Formula, Space group, System, Functional, Remark, Ionization potential [eV]
Be3N2, P63/mmc, "(10-10) surface, 7.4 Å film", GGA-PBEsol, -, 5.10
(010)-oriented CuAlSSe surface, Cc, 3.8 Å film, LDA, -, 6.12
BaIn2Te4, I422, "(100) surface, 12.7 Å film", r²SCAN, -, 5.69
(010)-oriented Cd2SeTe surface, Cm, 8.9 Å film, HSE06, -, 6.02
(110)-oriented LaCN2F surface, P21/m, 6.3 Å film, HSE06, "doubtful: the cells may differ in a second way, such as a distortion that only some of them made, so their differences needn't come from the stated change", 6.21
HfSnPtSe6, -, "neutral Se on the Pt site (Se_Pt) in a sheet, 36-atom cell", HSEsol, -, 6.42
ScSCl, Pmmn, "freestanding sheet, 1 layer", rev-vdW-DF2, -, 6.86
(11-20)-oriented Ca2LuSbO6 surface, R-3, 11.4 Å film, GGA-PBEsol, -, 5.75
TiSnSe4, P2/c, "freestanding sheet, 1 layer", rVV10, -, 5.89
(100)-oriented GaAlSb2 surface, Pmn21, 17.3 Å film, LAK, -, 4.80
Tl2HgSnTe4, I-42m, "(100) surface, 4.2 Å film", WC, -, 5.09
(100)-oriented AuAsO3 surface, C2/m, 4.8 Å film, LDA, -, 6.46
In2Al2AsSb3, P3m1, "(11-20) surface, 6.6 Å film", GGA-PBEsol, -, 5.03
VSiO3, C2/c, "(001) surface, 7.4 Å film", HSE06, not the ground state, 4.48
As2S2Se, -, "Zn substitutional on As (Zn_As) (site 2 of 2) in a sheet, 1 in 8", WC, doubtful, 5.47
scandium aluminate, -, "(010)-oriented slab, about 8 Å thick (on the ordered crystal's own axes), with Y for the outermost Sc", HSE06, -, 5.73
(11-20)-oriented BaCoF6 surface, R-3m, 10.9 Å film, r2SCAN+rVV10, -, 8.68
(100)-oriented CsRbH2Cl4 surface, I422, 14.3 Å film, GGA-PBEsol, -, 7.08
Ag2HfCl6, P-31m, "freestanding sheet, 1 layer", HISS+SOC, -, 8.49
(10-10)-oriented GaAl2As3 surface, P63mc, 10.4 Å film, HSE06, -, 5.63
(100)-oriented NaAuI3 surface, C2/m, 11.0 Å film, rVV10, -, 5.76
barium thioaluminate, -, "(100)-oriented slab, about 8 Å thick (on the ordered crystal's own axes)", TASK, -, 6.70
BiRhBr6, -, "neutral vacancy on the Rh sublattice (V_Rh) in a sheet, 32-atom cell", r2SCAN+D3(BJ), -, 6.91
RbCu2I3, Pnma, "(100) surface, 13.9 Å film", GGA-PBEsol, -, 4.46
(010)-oriented potassium dititanate surface, C2/m, 3.8 Å film, r2SCAN+D3(BJ)-ATM, -, 4.89
(11-20)-oriented ilmenite-type zinc metastannate surface, R-3, 5.3 Å film, HSE06, -, 7.87
Pd2Se3, -, "neutral Se on the Pd site (Se_Pd) in a sheet, 20-atom cell", LDA, -, 4.84
PbCd2ZnSe4, Cm, "(010) surface, 6.4 Å film", N12, -, 5.00
(010)-oriented CsRbHOCl surface, Cm, 12.9 Å film, GGA-PBEsol, -, 3.68
CsScCdBr6, P312, "(11-20) surface, 7.0 Å film", GGA-PBEsol, -, 7.00
(001)-oriented ZnSi2O5 surface, Cmcm, 4.9 Å film, r²SCAN, -, 7.44
(010)-oriented YAlN2 surface, Pna21, 3.5 Å film, r²SCAN, -, 3.65